{"compound": "NiSi(010) (clean surface, Pnma indexing, b = shortest axis)", "system": "Co atom (bonded to 5 C and Co) of intact adsorbed dicobalt hexacarbonyl tert-butylacetylene, adsorbate coverage of 0.44 per nm²", "method": "r2SCAN+rVV10", "remark": "the thin slab distorts; the surface is metastable, as it has a lower form; partly dissociated, with a bond stretched by over 18%; a bond of the surface opens", "minimum bond distance r_min(Co–C) [angstrom]": 1.74, "distance from Co to its farthest bonded C neighbor [angstrom]": 2.13, "Co–Co bond length [angstrom]": 2.61, "z − z(top heavy atom of the adsorbate-free surface) [angstrom]": 2.3}